reaction of GeH(OH)₂–SiH₃ (model compound for SiGe) with HF and the H₃O⁺ ion that cleaves the Ge–Si linkage in water, 3 further explicit waters, etchant at 1 mol/L, its parts already together, associative path by PBE0-D3(BJ)/SMD//B3LYP-D4 (remark: this method missed its lab check) → Gibbs free energy of the reactant complex relative to the separated reactants at 25 °C 5.1 kJ/mol, G(TS1) − ΣG(isolated reactants) at 25 °C (Ge–F bond formation and 2 H transfers) 35.1 kJ/mol, Gibbs energy of the addition intermediate at 25 °C measured from the isolated reactants 6.6 kJ/mol, ΔG‡ of TS2 (Ge–Si scission with 4 H transfers, 25 °C) measured from the separated reactants 167.8 kJ/mol, Gibbs free energy of the product complex relative to the separated reactants at 25 °C -1.9 kJ/mol
aqueous reaction Zn(OH)(H₂O)₂-OZn(OH)(H₂O)₂ + HCl (Zn-O scission, cluster model of In, Ga, Zn or Sn oxide, e.g. IGZO, ITO), 3 further explicit waters, etchant at 1 mol/L, its parts already together, a path on which the metal first binds the new group by LC-ωPBE-D3(BJ)/SMD//B3LYP-D4 (remark: this method missed its lab check; includes the metal's uptake of water; the metal may hold too few waters; forms with a further bridge, which can be much lower, were left out) → Gibbs free energy of the reactant complex relative to the separated reactants at 25 °C -56.2 kJ/mol, free energy of the second transition state (Zn–O bond breaking) relative to the isolated reactants at 25 °C -42.7 kJ/mol
reaction of Si(OH)₃–NHBH₂ (model compound for SiBN) with HF and the H₃O⁺ ion that cleaves the Si–N linkage in water, 3 further explicit waters, etchant at 1 mol/L, its parts already together, associative path by PBE0-D3(BJ)/SMD//B3LYP-D4 (remark: this method missed its lab check) → Gibbs free energy of the reactant complex relative to the separated reactants at 25 °C 16.5 kJ/mol
cluster-model (Si10, H-capped, (100)-like) edge SiH₂-Si bond under oxidation by H₂O₂ with HF in aqueous solution, 3 further explicit waters, etchant at 1 mol/L, its parts already together, one-step oxidation by PBE0-D3(BJ)/SMD//B3LYP-D4 (remark: this method missed its lab check) → Gibbs free energy of the reactant complex relative to the separated reactants at 25 °C 29.1 kJ/mol, transition-state Gibbs free energy relative to separated reactants, formation of 2 Si-O bonds with Si-Si and O-O cleavage and 4 H transfers at 25 °C 112.1 kJ/mol, Gibbs free energy of the product complex relative to the separated reactants at 25 °C -422.8 kJ/mol
Si-O bond breaking by acid hydrolysis (H₃O⁺, aqueous) in the Si(CH₃)(OH)₂-OH cluster model of a low-dielectric-constant organosilicate, 3 further explicit waters, etchant at 1 mol/L, associative path by ωB97M-V/C-PCM//B3LYP-D4 (remark: this method missed its lab check; probably too high, as the hydronium must stay beside the bond) → Gibbs free energy of the reactant complex relative to the separated reactants at 25 °C 18.7 kJ/mol, Gibbs energy of the addition intermediate at 25 °C measured from the isolated reactants 74.5 kJ/mol, Gibbs free energy of the product complex relative to the separated reactants at 25 °C 24.6 kJ/mol
neutral-water hydrolysis of the B-O bond of [BF₃-OSiH₃]⁻ (borosilicate-glass cluster), 3 further explicit waters, in pure water, direct path with no adduct by DLPNO-CCSD(T)/CBS//B3LYP-D4 plus ωB97M-V/SMD solvation (remark: this method missed its lab check) → Gibbs free energy of the reactant complex relative to the separated reactants at 25 °C 16.3 kJ/mol, Gibbs energy of the transition state relative to the separated reactants (B-O forms and B-O breaks, 25 °C) 159.4 kJ/mol, Gibbs free energy of the product complex relative to the separated reactants at 25 °C 27.3 kJ/mol
aqueous-phase scission of the Si-C linkage by HF in the Si(OH)₃-CH₃ cluster representing a low-κ SiCOH dielectric, no further explicit waters, etchant at 1 mol/L, associative path by r²SCAN-D4/SMD//B3LYP-D4 (remark: this method missed its lab check) → Gibbs free energy of the reactant complex relative to the separated reactants at 25 °C -0.3 kJ/mol, Gibbs energy of activation for TS1 measured from the separated reactants (Si-F formation and H transfer, 25 °C) 93.5 kJ/mol, Gibbs energy of the addition intermediate at 25 °C measured from the isolated reactants 52.1 kJ/mol, free energy of the second transition state (Si–C bond breaking and hydrogen transfer) relative to the isolated reactants at 25 °C 140.2 kJ/mol, Gibbs free energy of the product complex relative to the separated reactants at 25 °C -118.9 kJ/mol
breaking of the Cd-Te bond in a cluster model of CdTe, Cd(OH)(H₂O)₂-TeH, on reaction with HF in the aqueous phase, 3 further explicit waters, etchant at 1 mol/L, a path on which the metal first binds the new group by ωB97M-V/SMD//B3LYP-D4 (remark: this method missed its lab check; a structure keeps a stray imaginary mode; includes the metal's uptake of water; the metal may hold too few waters) → Gibbs free energy of the reactant complex relative to the separated reactants at 25 °C -42.3 kJ/mol, activation free energy from the separated reactants to the first transition state (Cd–F bond formation) at 25 °C -28.0 kJ/mol, relative free energy of the pre-cleavage intermediate carrying a new non-aqua ligand on the metal (25 °C, sum of isolated reactants set to zero) -44.3 kJ/mol, Gibbs energy of TS II relative to the separated reactants, Cd–O bond formation and Cd–Te bond cleavage, 25 °C 21.3 kJ/mol, Gibbs free energy of the product complex relative to the separated reactants at 25 °C 6.6 kJ/mol
the aqueous cleavage of the Ga-O bond of Ga(OH)F(H2O)-OGa(OH)2(H2O) (a cluster model of Ga2O3) by HF with H3O⁺, 3 further explicit waters, etchant at 1 mol/L, its parts already together, a path on which the metal first binds the new group by PBE0-D3(BJ)/SMD//B3LYP-D4 (remark: this method missed its lab check; includes the metal's uptake of water; the metal may hold too few waters; forms with a further bridge, which can be much lower, were left out) → Gibbs free energy of the reactant complex relative to the separated reactants at 25 °C -42.5 kJ/mol, activation free energy from the separated reactants to the first transition state (Ga–F bond formation) at 25 °C -31.7 kJ/mol, Gibbs energy change at 25 °C from the separated reactants to the first intermediate (bond uncleaved, metal bearing a new group other than water) -55.9 kJ/mol, G_rel of the 2nd TS (H transfer, 25 °C, reference: reactants at infinite separation) -26.4 kJ/mol, Gibbs free energy of the second intermediate (bond intact, new non-water ligand on the metal) relative to the separated reactants at 25 °C -24.3 kJ/mol, ΔG‡ for Ga-O bond cleavage via TS3 measured from the separated reactants at 25 °C -29.3 kJ/mol
reaction of YF₂(H₂O)–OY(OH)₂(H₂O) (model compound for Y₂O₃) with HF and the H₃O⁺ ion that cleaves the Y–O linkage in water, 3 further explicit waters, etchant at 1 mol/L, its parts already together, a path on which the metal first binds the new group by ωB97M-V/C-PCM//B3LYP-D4 (remark: this method missed its lab check; includes the metal's uptake of water; the metal may hold too few waters; forms with a further bridge, which can be much lower, were left out) → Gibbs free energy of the reactant complex relative to the separated reactants at 25 °C -248.9 kJ/mol, activation free energy from the separated reactants to the first transition state (Y–F bond formation) at 25 °C -227.2 kJ/mol, free energy of the second transition state (Y–O bond breaking) relative to the isolated reactants at 25 °C -250.7 kJ/mol, Gibbs free energy of the product complex relative to the separated reactants at 25 °C -274.2 kJ/mol
oxidation of the Ge–Ge bond in the germanium cluster model GeH(OH)₂–GeH₃ by ClO⁻ in aqueous solution, 3 further explicit waters, etchant at 1 mol/L, multistep oxidation by r²SCAN-D4/SMD//B3LYP-D4 (remark: this method missed its lab check) → Gibbs free energy of the reactant complex relative to the separated reactants at 25 °C 14.9 kJ/mol, Gibbs energy of the addition intermediate at 25 °C measured from the isolated reactants 28.5 kJ/mol, Gibbs energy of the second transition state relative to the separated reactants (Ge-O forms, Ge-Ge breaks and O-Cl breaks, 25 °C) 40.9 kJ/mol, Gibbs free energy of the product complex relative to the separated reactants at 25 °C -342.6 kJ/mol
reaction of InCl₂(H₂O)–OIn(OH)₂(H₂O) (model compound for In₂O₃) with HF and the H₃O⁺ ion that cleaves the In–O linkage in water, 3 further explicit waters, etchant at 1 mol/L, its parts already together, a path on which the metal first binds the new group by ωB97M-V/SMD//B3LYP-D4 (remark: this method missed its lab check; a structure keeps a stray imaginary mode; includes the metal's uptake of water; the metal may hold too few waters; forms with a further bridge, which can be much lower, were left out) → Gibbs free energy of the reactant complex relative to the separated reactants at 25 °C -124.3 kJ/mol
aqueous-phase attack of the OH⁻ ion that cleaves the Si–N bond of Si(OH)₃-NHSiH₃ (a cluster representing silicon nitride), no further explicit waters, etchant at 1 mol/L, associative path by LC-ωPBE-D3(BJ)/SMD//B3LYP-D4 (remark: this method missed its lab check; with so few waters the separated reactants lie too high, so the etchant seems too reactive) → Gibbs free energy of the reactant complex relative to the separated reactants at 25 °C -48.7 kJ/mol, activation free energy from the separated reactants to the first transition state (Si–O bond formation) at 25 °C 10.4 kJ/mol, Gibbs energy of the addition intermediate at 25 °C measured from the isolated reactants -32.0 kJ/mol, Gibbs free energy of TS2 (Si–N bond cleavage with H transfer) relative to the separated reactants at 25 °C 29.7 kJ/mol, Gibbs free energy of the product complex relative to the separated reactants at 25 °C -56.8 kJ/mol
the aqueous oxidation of the Si-Ge bond of SiH(GeH3)(OH)-GeH3 (a cluster model of SiGe) by H2O2 with NH3, 3 further explicit waters, etchant at 1 mol/L, its parts already together, multistep oxidation by LC-ωPBE-D3(BJ)/SMD//B3LYP-D4 (remark: this method missed its lab check) → Gibbs free energy of the reactant complex relative to the separated reactants at 25 °C 18.2 kJ/mol, Gibbs energy of activation for TS1 measured from the separated reactants (Si-O formation and H transfer, 25 °C) 38.7 kJ/mol, Gibbs energy of the addition intermediate at 25 °C measured from the isolated reactants 35.1 kJ/mol, G(TS2) − G(separated reactants) at 25 °C (TS2: Ge–O formation, Si–Ge and O–O cleavage, H transfer) 67.6 kJ/mol, Gibbs free energy of the product complex relative to the separated reactants at 25 °C -428.6 kJ/mol
cleavage of the In–N bond by aqueous HF₂⁻ in the In(OH)₂(H₂O)-NHIn(OH)₂(H₂O) cluster model of InN, 3 further explicit waters, etchant at 1 mol/L, a path on which the metal first binds the new group by r²SCAN-D4/SMD//B3LYP-D4 (remark: this method missed its lab check; includes the metal's uptake of water; the metal may hold too few waters; forms with a further bridge, which can be much lower, were left out) → Gibbs free energy of the reactant complex relative to the separated reactants at 25 °C -61.8 kJ/mol, Gibbs energy at 25 °C of the second transition state, where the indium–fluorine bond forms, referenced to infinitely separated reactants -51.3 kJ/mol, ΔG‡ for In-N bond cleavage via TS3 measured from the separated reactants at 25 °C -20.1 kJ/mol
H2O cleavage of the Si–O bond of Si(OH)₂–O within the ring Si(OH)₂O(SiH₂O)₂, a strained SiO₂ model cluster, with H₃PO₄ assistance in aqueous solution, 3 further explicit waters, etchant at 1 mol/L, associative path by r²SCAN-D4/SMD//B3LYP-D4 (remark: this method missed its lab check) → Gibbs free energy of the reactant complex relative to the separated reactants at 25 °C 12.3 kJ/mol, free energy of intermediate 1 (adduct) at 25 °C with respect to the separated reactants 44.8 kJ/mol
OH⁻/N(CH₃)₄⁺-driven aqueous cleavage of the Si-O bond in the SiO_xN_y model cluster Si(NH₂)(OH)₂-OSiH₃, 3 further explicit waters, etchant at 1 mol/L, its parts already together, associative path by LC-ωPBE-D3(BJ)/SMD//B3LYP-D4 (remark: this method missed its lab check) → Gibbs free energy of the reactant complex relative to the separated reactants at 25 °C -12.1 kJ/mol, activation free energy from the separated reactants to the first transition state (Si–O bond formation) at 25 °C 42.1 kJ/mol, free energy of intermediate 1 (adduct) at 25 °C with respect to the separated reactants 7.2 kJ/mol, G_rel of the 2nd TS (H transfer, 25 °C, reference: reactants at infinite separation) 19.5 kJ/mol, ΔG of the second intermediate vs. separated reactants (adduct, 25 °C) -1.2 kJ/mol, ΔG(separated reactants → adduct IM3) at 25 °C -11.6 kJ/mol
aqueous H₂O₂/NH₃ oxidation of the Si-H bond, with SiH₂(SiH₃)-H as a cluster model of silicon, 3 further explicit waters, etchant at 1 mol/L, its parts already together, multistep oxidation by ωB97M-V/C-PCM//B3LYP-D4 (remark: this method missed its lab check) → Gibbs free energy of the reactant complex relative to the separated reactants at 25 °C 36.7 kJ/mol, activation free energy from the separated reactants to the first transition state (Si–O bond formation) at 25 °C 67.8 kJ/mol, Gibbs energy of the addition intermediate at 25 °C measured from the isolated reactants 61.2 kJ/mol, G(TS2) − G(separated reactants) at 25 °C (TS2: H–O formation, Si–H and O–O cleavage) 115.4 kJ/mol, Gibbs free energy of the product complex relative to the separated reactants at 25 °C -385.7 kJ/mol
Si-Ge bond breaking by F⁻(aq) in SiGe modeled as a Si(GeH₃)(OH)₂-GeH₃ cluster, no further explicit waters, etchant at 1 mol/L, associative path by r²SCAN-D4/SMD//B3LYP-D4 (remark: this method missed its lab check; with so few waters the separated reactants lie too high, so the etchant seems too reactive) → Gibbs free energy of the reactant complex relative to the separated reactants at 25 °C -51.5 kJ/mol, activation free energy from the separated reactants to the first transition state (Si–F bond formation) at 25 °C -27.7 kJ/mol, free energy of intermediate 1 (adduct) at 25 °C with respect to the separated reactants -66.2 kJ/mol, G(INT2) − G(separated reactants) at 25 °C (bond broken, new group on the center) -83.2 kJ/mol, TS3 free energy referenced to the free reactants (H transfer, 25 °C) -78.9 kJ/mol, Gibbs free energy of the product complex relative to the separated reactants at 25 °C -132.6 kJ/mol
aqueous cleavage of the Sn-O bond of Sn(OH)3-OIn(OH)2(H2O) (a cluster model of an oxide of In, Ga, Zn or Sn, such as IGZO or ITO) by F⁻, 3 further explicit waters, etchant at 1 mol/L, a path on which the metal first binds the new group by LC-ωPBE-D3(BJ)/SMD//B3LYP-D4 (remark: this method missed its lab check; includes the metal's uptake of water; the metal may hold too few waters; forms with a further bridge, which can be much lower, were left out) → Gibbs free energy of the reactant complex relative to the separated reactants at 25 °C -74.0 kJ/mol, activation free energy from the separated reactants to the first transition state (Sn–F bond formation) at 25 °C -31.6 kJ/mol, relative free energy of the pre-cleavage intermediate carrying a new non-aqua ligand on the metal (25 °C, sum of isolated reactants set to zero) -93.6 kJ/mol, Gibbs free energy of the product complex relative to the separated reactants at 25 °C -67.2 kJ/mol
the aqueous cleavage of the B-O bond of BF2-OSi(OH)3 (a cluster model of borosilicate glass) by F⁻ with NH4⁺, 3 further explicit waters, etchant at 1 mol/L, its parts already together, associative path by ωB97M-V/C-PCM//B3LYP-D4 (remark: this method missed its lab check) → Gibbs free energy of the reactant complex relative to the separated reactants at 25 °C 13.8 kJ/mol, Gibbs energy of the addition intermediate at 25 °C measured from the isolated reactants -53.7 kJ/mol, Gibbs energy of the second transition state relative to the separated reactants (B-F forms, B-O breaks and H transfer, 25 °C) 28.2 kJ/mol, Gibbs free energy of the product complex relative to the separated reactants at 25 °C -68.8 kJ/mol
cleavage of the Si-N bond in Si(NH₂)F₂-NHSiH₃ (Si3N4 cluster model) by aqueous HF in the presence of HCl, 3 further explicit waters, etchant at 1 mol/L, its parts already together, associative path by ωB97M-V/SMD//B3LYP-D4 (remark: this method missed its lab check) → Gibbs free energy of the reactant complex relative to the separated reactants at 25 °C 9.8 kJ/mol, activation free energy from the separated reactants to the first transition state (Si–F bond formation) at 25 °C 12.5 kJ/mol, free energy of intermediate 1 (adduct) at 25 °C with respect to the separated reactants -46.8 kJ/mol, free energy of the second transition state (2 hydrogen transfers) with respect to the isolated reactants at 25 °C -35.2 kJ/mol, ΔG of the second intermediate vs. separated reactants (adduct, 25 °C) -46.7 kJ/mol, ΔG(separated reactants → adduct IM3) at 25 °C -114.6 kJ/mol
acid hydrolysis of the Si–O bond in SiF₃-OTi(OH)₃ (titanium silicate cluster model) with H₃O⁺ in aqueous solution, 3 further explicit waters, etchant at 1 mol/L, associative path by r²SCAN-D4/SMD//B3LYP-D4 (remark: this method missed its lab check; includes the metal's uptake of water; the metal may hold too few waters; forms with a further bridge, which can be much lower, were left out) → Gibbs free energy of the reactant complex relative to the separated reactants at 25 °C -2.7 kJ/mol, activation free energy from the separated reactants to the first transition state (Si–O bond formation) at 25 °C 21.4 kJ/mol, free energy of intermediate 1 (adduct) at 25 °C with respect to the separated reactants 12.9 kJ/mol, G_rel of the 2nd TS (H transfer, 25 °C, reference: reactants at infinite separation) 10.7 kJ/mol, ΔG of the second intermediate vs. separated reactants (adduct, 25 °C) 8.2 kJ/mol, ΔG‡ for Si-O bond cleavage via TS3 measured from the separated reactants at 25 °C 38.4 kJ/mol
cleavage of the Ti–O bond by aqueous HF₂⁻ in the Ti(OH)₃-OTi(OH)₃ cluster model of TiO₂, 2 further explicit waters, etchant at 1 mol/L, a path on which the metal first binds the new group by ωB97M-V/C-PCM//B3LYP-D4 (remark: this method missed its lab check; includes the metal's uptake of water; the metal may hold too few waters; forms with a further bridge, which can be much lower, were left out) → Gibbs free energy of the reactant complex relative to the separated reactants at 25 °C -3.9 kJ/mol, Gibbs energy of activation for TS1 measured from the separated reactants (Ti-F formation and H transfer, 25 °C) 1.1 kJ/mol, Gibbs energy change at 25 °C from the separated reactants to the first intermediate (bond uncleaved, metal bearing a new group other than water) -36.2 kJ/mol, Gibbs energy at 25 °C of the second transition state, where the titanium–fluorine bond forms, referenced to infinitely separated reactants -11.1 kJ/mol, Gibbs free energy of the second intermediate (bond intact, new non-water ligand on the metal) relative to the separated reactants at 25 °C -58.7 kJ/mol, ΔG‡ for Ti-O bond cleavage via TS3 measured from the separated reactants at 25 °C -13.4 kJ/mol
aqueous cleavage of the Si-O bond of Si(OH)3-OH by OH⁻ with N(CH3)4⁺, 3 further explicit waters, etchant at 1 mol/L, its parts already together, associative path by ωB97M-V/C-PCM//B3LYP-D4 (remark: this method missed its lab check) → Gibbs free energy of the reactant complex relative to the separated reactants at 25 °C -23.9 kJ/mol, activation free energy from the separated reactants to the first transition state (Si–O bond formation) at 25 °C 21.6 kJ/mol, Gibbs energy of the addition intermediate at 25 °C measured from the isolated reactants -4.9 kJ/mol, free energy of the second transition state (Si–O bond breaking) relative to the isolated reactants at 25 °C 24.4 kJ/mol, Gibbs free energy of the product complex relative to the separated reactants at 25 °C -29.4 kJ/mol
hydrolytic Si–N scission by the acid H₃O⁺(aq) in a SiF₃-NHSiH₃ cluster representing silicon nitride, 2 further explicit waters, etchant at 1 mol/L, associative path by LC-ωPBE-D3(BJ)/SMD//B3LYP-D4 (remark: this method missed its lab check) → Gibbs free energy of the reactant complex relative to the separated reactants at 25 °C 33.8 kJ/mol, activation free energy from the separated reactants to the first transition state (Si–O bond formation) at 25 °C 56.6 kJ/mol, free energy of intermediate 1 (adduct) at 25 °C with respect to the separated reactants 49.9 kJ/mol, G_rel of the 2nd TS (H transfer, 25 °C, reference: reactants at infinite separation) 46.9 kJ/mol, ΔG of the second intermediate vs. separated reactants (adduct, 25 °C) 2.9 kJ/mol, Gibbs free energy of TS3 (Si-O bond formation) relative to the separated reactants at 25 °C 23.1 kJ/mol
breaking of the Ge-O bond in a cluster model of GeO, Ge(OH)-OGeOH, on reaction with H₃PO₄ in the aqueous phase, 3 further explicit waters, etchant at 1 mol/L, associative path by ωB97M-V/SMD//B3LYP-D4 (remark: this method missed its lab check) → Gibbs free energy of the reactant complex relative to the separated reactants at 25 °C 16.3 kJ/mol, free energy of intermediate 1 (adduct) at 25 °C with respect to the separated reactants -12.0 kJ/mol, ΔG of the second intermediate vs. separated reactants (adduct, 25 °C) -18.6 kJ/mol, Gibbs free energy of the product complex relative to the separated reactants at 25 °C -13.7 kJ/mol
Si-H bond cleavage in Si(SiH₃)₃-H (Si cluster model) by aqueous HF, 1 further explicit water, etchant at 1 mol/L, direct path with no adduct by DLPNO-CCSD(T)/CBS//B3LYP-D4 plus ωB97M-V/SMD solvation (remark: this method missed its lab check) → Gibbs free energy of the reactant complex relative to the separated reactants at 25 °C 24.9 kJ/mol, ΔG_TS relative to the free reactants at 25 °C (Si–F formed, Si–H broken, 2 H transferred) 168.6 kJ/mol, Gibbs free energy of the product complex relative to the separated reactants at 25 °C -21.6 kJ/mol
Si-N bond breaking by F⁻(aq) in SiBN modeled as a SiF₃-NHBH₂ cluster, 3 further explicit waters, etchant at 1 mol/L, associative path by ωB97M-V/C-PCM//B3LYP-D4 (remark: this method missed its lab check) → Gibbs free energy of the reactant complex relative to the separated reactants at 25 °C 25.5 kJ/mol, free energy of intermediate 1 (adduct) at 25 °C with respect to the separated reactants -33.4 kJ/mol, Gibbs energy at 25 °C of the second transition state, where the silicon–oxygen bond forms, referenced to infinitely separated reactants -17.3 kJ/mol, ΔG of the second intermediate vs. separated reactants (adduct, 25 °C) -22.8 kJ/mol, ΔG(separated reactants → TS3, 25 °C) for Si–N cleavage coupled with 3 H transfers 44.6 kJ/mol, Gibbs free energy of the product complex relative to the separated reactants at 25 °C -80.1 kJ/mol
breaking of the Zn-Se bond in a cluster model of ZnSe, Zn(OH)(H₂O)₂-SeH, on reaction with HCl in the aqueous phase, 3 further explicit waters, etchant at 1 mol/L, its parts already together, a path on which the metal first binds the new group by ωB97M-V/C-PCM//B3LYP-D4 (remark: this method missed its lab check; includes the metal's uptake of water; the metal may hold too few waters) → Gibbs free energy of the reactant complex relative to the separated reactants at 25 °C -76.1 kJ/mol, activation free energy from the separated reactants to the first transition state (Zn–Cl bond formation) at 25 °C -64.7 kJ/mol, relative free energy of the pre-cleavage intermediate carrying a new non-aqua ligand on the metal (25 °C, sum of isolated reactants set to zero) -92.3 kJ/mol, free energy of the second transition state (Zn–Se bond breaking) relative to the isolated reactants at 25 °C -33.0 kJ/mol, Gibbs free energy of the product complex relative to the separated reactants at 25 °C -52.2 kJ/mol
the aqueous oxidation of the Si-Si bond of SiF3-SiH2SiH3 (a cluster model of silicon) by HO2⁻, 3 further explicit waters, etchant at 1 mol/L, multistep oxidation by DLPNO-CCSD(T)/CBS//B3LYP-D4 plus ωB97M-V/SMD solvation (remark: this method missed its lab check) → Gibbs free energy of the reactant complex relative to the separated reactants at 25 °C 21.1 kJ/mol, free energy of intermediate 1 (adduct) at 25 °C with respect to the separated reactants -59.0 kJ/mol, G_rel of TS2 (Si–O forming, 3 × H transfer, 25 °C, zero at isolated reactants) 16.7 kJ/mol, ΔG of the second intermediate vs. separated reactants (adduct, 25 °C) -25.3 kJ/mol, ΔG‡ for Si-O bond cleavage via TS3 measured from the separated reactants at 25 °C -28.0 kJ/mol, ΔG(separated reactants → adduct IM3) at 25 °C -56.2 kJ/mol
hydrolytic cleavage of the germanium–selenium bond of the GeSe model compound GeH₂(OH)-SeGeH₃ by H₃O⁺ in aqueous acid, 3 further explicit waters, etchant at 1 mol/L, associative path by LC-ωPBE-D3(BJ)/SMD//B3LYP-D4 (remark: this method missed its lab check; probably too high, as the hydronium must stay beside the bond) → Gibbs free energy of the reactant complex relative to the separated reactants at 25 °C 25.8 kJ/mol, TS1 free energy relative to the separate reactants at 25 °C (4 H transfers) 100.3 kJ/mol, Gibbs free energy change from the isolated reactants to the first intermediate, in which the bond remains intact, at 25 °C 94.2 kJ/mol, ΔG of the second intermediate vs. separated reactants (adduct, 25 °C) 77.7 kJ/mol, Gibbs free energy of the product complex relative to the separated reactants at 25 °C 53.6 kJ/mol